At the transition-state theory on optB88-vdW//r²SCAN+rVV10 (no better than guessing on published processes) level, the initial uptake of HfCl4 after the inhibitor pyridine (100 Pa; a layer with a one-molecule gap in each cell wherever it stays) on bare (001) face of TiSi<sub>2</sub> in the C54 structure versus a-SiO<sub>2</sub> with an areal OH density of 4.1 nm⁻² (at 10 Pa precursor) (remark: r2SCAN+rVV10 missed its lab check on sticking probabilities; first steps on ideal surfaces, not a film's selectivity; one patch of a glass that a learned potential made; the limits are for a further step that takes 1 s or no time; the slab has a lower form; this approach missed its lab check on selectivity; uptake on TiSi2(001) is rough) shows a lower limit of log10 of the uptake rate on TiSi2(001) over that on SiO2 (150 °C) of -13.5, a lower limit of log10 of the uptake rate on TiSi2(001) over that on SiO2 (250 °C) of -14.3, a lower limit of log10 of the uptake rate on TiSi2(001) over that on SiO2 (350 °C) of -14.8, a upper limit of log10 of the uptake rate on TiSi2(001) over that on SiO2 (150 °C) of -0.9, a upper limit of log10 of the uptake rate on TiSi2(001) over that on SiO2 (250 °C) of -1.6 and a upper limit of log10 of the uptake rate on TiSi2(001) over that on SiO2 (350 °C) of -2.0.